clean AlN(10-10) surface, C atom (in C5H7O2; bonded to 2 C and O) of reacted acetylacetone (enol) (split into C5H7O2 (on Al and N) and H (on N)), coverage 1.08 × 10¹⁴ cm⁻²
functional: HSE06 ΔSCF on r2SCAN+rVV10 geometries
remark: not checked against measurements; other products may be lower
C 1s XPS chemical shift with respect to the C atom of gaseous acetylacetone that is bonded to O and 2 C and lies 1.31, 1.38 and 1.49 Å from its non-hydrogen neighbours: -2.67 eV

beta-Si3N4 in P63/m, C on N's site next to interstitial H, charge 0, on the N site with 3 Si at 1.73 to 1.74 Å, atom: C with 1 H at 1.11 Å and 3 Si at 1.82 Å, part of the defect
functional: HSE06 ΔSCF on r2SCAN geometries
remark: such values missed their lab check
C 1s XPS chemical shift vs. C on the Si site (q = 0): -6.44 eV

(2×2)-O/Ru(0001) (0.25 ML, hcp hollow), C atom (bonded to 3 H and C; 2.1 Å above the adsorbate-free surface's top heavy atom) of intact adsorbed acetylacetone (enol), coverage 0.99 × 10¹⁴ cm⁻²
functional: RPBE ΔSCF on r2SCAN+rVV10 geometries
remark: not checked against measurements
core-level C 1s binding-energy shift (relative to C bonded to 3 H and C in gaseous Hacac, 1.50 Å from its heavy neighbour, after adding the adsorbate-free surface's work function): -1.13 eV

amorphous Al2O3 with 7.2 OH per nm², C atom (bonded to 3 H and N; one of 3 alike) of intact adsorbed NMe3, coverage 0.90 per nm²
functional: r2SCAN ΔSCF on r2SCAN+rVV10 geometries
remark: not checked against measurements; one small patch, and a learned potential made the glass; the surface is metastable, as it has a lower form
core-level C 1s binding-energy shift (relative to C bonded to 3 H and N in gaseous NMe3): -0.09 eV
initial-state part of the C 1s shift (relative to C bonded to 3 H and N in gaseous NMe3): 0.91 eV
final-state (screening) part of the C 1s shift (relative to C bonded to 3 H and N in gaseous NMe3): -1.00 eV

bixbyite-phase In<sub>2</sub>O<sub>3</sub>(111) after hydroxylation, with 3.4 OH/nm² in bridging positions, C atom (in C2H5S; bonded to 2 H, C and S) of the adsorbed product of the step OH* + EtSH → SEt* + H2O, coverage 0.56 × 10¹⁴ cm⁻²
functional: r2SCAN ΔSCF on r2SCAN+rVV10 geometries
remark: not checked against measurements; the product may have lower forms
core-level C 1s binding-energy shift (relative to C bonded to 2 H, C and S in gaseous EtSH): -1.91 eV
initial-state part of the C 1s shift (relative to C bonded to 2 H, C and S in gaseous EtSH): -0.40 eV
final-state (screening) part of the C 1s shift (relative to C bonded to 2 H, C and S in gaseous EtSH): -1.51 eV

dried amorphous SiO2, with strained, exposed Si and 1.4 free OH per nm², C atom (bonded to 3 H and S) of intact adsorbed MeSH, coverage 0.69 per nm²
functional: r2SCAN ΔSCF on r2SCAN+rVV10 geometries
remark: not checked against measurements; one small patch, and a learned potential made the glass; the surface is metastable, as it has a lower form
core-level C 1s binding-energy shift (relative to C bonded to 3 H and S in gaseous MeSH): 0.61 eV
initial-state part of the C 1s shift (relative to C bonded to 3 H and S in gaseous MeSH): 1.51 eV
final-state (screening) part of the C 1s shift (relative to C bonded to 3 H and S in gaseous MeSH): -0.90 eV

OH/H-terminated Ge(100)-(2×1) (one of each per dimer, all OH on the same side of the dimer row), C atom (in C3H9Si; bonded to 3 H and Si; one of 3 alike) of the adsorbed product of the step O-H* + SiMe3(NMe2) → O-SiMe3* + HNMe2, coverage 0.78 × 10¹⁴ cm⁻²
functional: HSE06 ΔSCF on r2SCAN+rVV10 geometries
remark: not checked against measurements; the product may have lower forms
binding-energy offset of the C 1s XPS peak from that of C bonded to 3 H and one Si in gas-phase N-(trimethylsilyl)dimethylamine: -1.17 eV

4H-SiC in P63mc, P on Si's site next to a vacancy of C, 4H polytype, charge -1, on the C site with 4 Si at 1.89 Å and the Si site with 4 C at 1.89 to 1.90 Å, atom: C with 1 P at 1.88 Å and 3 Si at 1.89 to 1.91 Å, 1.9 Å from the defect
functional: r2SCAN ΔSCF
remark: such values missed their lab check
C 1s binding energy shift with respect to the corresponding site in the pristine bulk: 0.18 eV
ΔE<sub>B</sub>(C 1s) relative to the perfect-crystal C site average: 0.20 eV
initial-state contribution to the C 1s core-level shift relative to the same site in the perfect crystal: 0.33 eV
ΔE<sub>B</sub>(C 1s) due to final-state effects (vs. the same site in the pristine host): -0.15 eV

bare Mo(110), C atom (bonded to H, N and C, and to 2 Mo of the surface) of intact adsorbed pyridine, coverage 0.89 per nm²
functional: PBEsol ΔSCF on r2SCAN+rVV10 geometries
remark: not checked against measurements
core-level C 1s binding-energy shift (relative to C bonded to H, N and C in gaseous pyridine, after adding the adsorbate-free surface's work function): -1.41 eV

amorphous InGaZnO4 with 6.9 OH per nm², C atom (in C2H5; bonded to 3 H and C) of reacted AlEt3 (split into C4H10Al (on O) and C2H5 (on Ga)), coverage 0.86 per nm²
functional: PBEsol ΔSCF on r2SCAN+rVV10 geometries
remark: not checked against measurements; one small patch, and a learned potential made the glass; the surface is metastable, as it has a lower form; other products may be lower
carbon 1s core-electron binding energy shift (ΔCEBE) relative to the C site bonded to 3 H and one C in gaseous Al(C2H5)3: -0.78 eV

clean GaAs(110) surface, C atom (bonded to H and 2 C; one of 3 alike) of intact adsorbed pyridine, coverage 0.74 × 10¹⁴ cm⁻²
functional: HSE06 ΔSCF on r2SCAN+rVV10 geometries
remark: not checked against measurements; less sure, as electrons probably drifted into a level that the hole pulls down
core-level C 1s binding-energy shift (relative to C bonded to H and 2 C in gaseous pyridine, 1.39 and 1.39 Å from its heavy neighbours): -0.27 eV

hydroxylated monoclinic HfO2(-111), with 2.3 terminal OH and 2.3 bridging OH per nm², C atom (bonded to H, O and C) of intact adsorbed benzaldehyde, coverage 0.76 per nm²
functional: r2SCAN ΔSCF on r2SCAN+rVV10 geometries
remark: not checked against measurements; less sure, as electrons probably drifted into a level that the hole pulls down
core-level C 1s binding-energy shift (relative to C bonded to H, O and C in gaseous benzaldehyde): 0.03 eV
final-state (screening) part of the C 1s shift (relative to C bonded to H, O and C in gaseous benzaldehyde): -1.66 eV

bare Ir(111), C atom (bonded to 3 H and C; C-C 1.52 Å) of intact adsorbed Ru(EtCp)2, coverage 0.98 per nm²
functional: PBEsol ΔSCF on r2SCAN+rVV10 geometries
remark: not checked against measurements; partly dissociated, with a bond stretched by over 18%; at best metastable, as a reacted form is lower; the hole is probably overscreened in this small cell
core-level C 1s binding-energy shift (relative to C bonded to 3 H and C in gaseous Ru(EtCp)2, after adding the adsorbate-free surface's work function): -0.08 eV

C in Fd-3m, no. 227, substitutional boron dopant adjacent to hydrogen in an interstitial position (B<sub>C</sub>–H<sub>i</sub>), charge 0, atom: C with 1 B at 1.53 Å and 3 C at 1.53 Å, 1.5 Å from the defect
functional: HSE06 ΔSCF on r2SCAN geometries
remark: such values missed their lab check
ΔBE(C 1s) vs. defect-free bulk: -1.00 eV

monoclinic ZrO<sub>2</sub>, carbon substitutional on oxygen adjacent to a vacancy on the oxygen sublattice (CO–VO), charge 0, on the O site with 3 Zr at 2.05 to 2.16 Å and the O site with 4 Zr at 2.15 to 2.27 Å, atom: C with 4 Zr at 2.09 to 2.26 Å and 1 O at 2.71 Å, part of the defect
functional: HSE06 ΔSCF on r2SCAN geometries
remark: such values missed their lab check
C 1s BE shift referenced to the C_i defect with charge +4: -11.63 eV

pristine p(2×2)-reconstructed Si(100) with buckled dimers, C atom (bonded to 2 H, O and C; C-O 1.44 Å, C-C 1.51 Å; one of 3 alike) of intact adsorbed Si(OEt)4, coverage 0.85 × 10¹⁴ cm⁻²
functional: HSE06 ΔSCF on r2SCAN+rVV10 geometries
remark: not checked against measurements; at best metastable, as a reacted form is lower
core-level C 1s binding-energy shift (relative to C bonded to 2 H, O and C in gaseous Si(OEt)4): 0.13 eV

nitrided 4H-SiC/SiO<sub>2</sub> stack with (0001) and (000-1) interfaces, C atom (bonded to 4 Si at 1.87 to 1.89 Å; 6.4 Å into the 4H-SiC from the interface at the Si face (0001) of 4H-SiC) in a stack
functional: PBEsol ΔSCF on HSE06 geometries
remark: atoms' shifts narrowly missed their lab check; one small model of the interface
ΔE<sub>B</sub>(C 1s) referenced to the average line position inside the 4H-SiC layer: -0.03 eV
initial-state contribution to the C 1s core-level shift relative to the mean line inside the 4H-SiC: -0.03 eV
C 1s binding-energy shift due to final-state effects (reference: average line inside the 4H-SiC): 0.00 eV

clean TiN(100) surface, C atom (bonded to 2 H, C and S) of intact adsorbed EtSH, coverage 0.86 × 10¹⁴ cm⁻²
functional: RPBE ΔSCF on r2SCAN+rVV10 geometries
remark: not checked against measurements; the hole is probably overscreened in this small cell
core-level C 1s binding-energy shift (relative to C bonded to 2 H, C and S in gaseous EtSH, after adding the adsorbate-free surface's work function): -2.42 eV

clean Cu(111) surface, C atom (bonded to F and 2 C, and to Cu of the surface; one of 2 alike) of intact adsorbed hexafluorobutadiene, coverage 1.14 × 10¹⁴ cm⁻²
functional: PBEsol ΔSCF on r2SCAN+rVV10 geometries
remark: not checked against measurements
core-level C 1s binding-energy shift (relative to C bonded to 2 C and F in gaseous C4F6, after adding the adsorbate-free surface's work function): -2.89 eV

clean NiAl(110) surface, C atom (bonded to 2 H and 2 C; one of 2 alike) of intact adsorbed BuSH, coverage 1.08 × 10¹⁴ cm⁻²
functional: RPBE ΔSCF on r2SCAN+rVV10 geometries
remark: not checked against measurements; the hole is probably overscreened in this small cell
core-level C 1s binding-energy shift (relative to C bonded to 2 H and 2 C in gaseous BuSH, 1.52 and 1.53 Å from its heavy neighbours, after adding the adsorbate-free surface's work function): -0.84 eV

pristine (010) facet of Pnma NiSi (smallest lattice constant b), C atom (bonded to 2 C and O, and to Ni of the surface) of intact adsorbed hexafluoroacetylacetone (enol), coverage 0.89 × 10¹⁴ cm⁻²
functional: PBEsol ΔSCF on r2SCAN+rVV10 geometries
remark: not checked against measurements; the thin slab distorts; the surface is metastable, as it has a lower form
core-level C 1s binding-energy shift (relative to C bonded to O and 2 C in gaseous Hhfac, 1.23, 1.43 and 1.54 Å from its heavy neighbours, after adding the adsorbate-free surface's work function): -3.35 eV

clean W(110) surface, C atom (in CH3; bonded to 3 H, and to 3 W of the surface) of reacted SiMe3(NHSiMe3) (split into C5H16NSi2 (on W) and CH3 (on W)), coverage 0.88 × 10¹⁴ cm⁻²
functional: r2SCAN ΔSCF on r2SCAN+rVV10 geometries
remark: not checked against measurements; other products may be lower
core-level C 1s binding-energy shift (relative to C bonded to 3 H and Si in gaseous SiMe3(NHSiMe3), after adding the adsorbate-free surface's work function): -0.32 eV
initial-state part of the C 1s shift (relative to C bonded to 3 H and Si in gaseous SiMe3(NHSiMe3), after adding the adsorbate-free surface's work function): 2.84 eV
final-state (screening) part of the C 1s shift (relative to C bonded to 3 H and Si in gaseous SiMe3(NHSiMe3), after adding the adsorbate-free surface's work function): -3.16 eV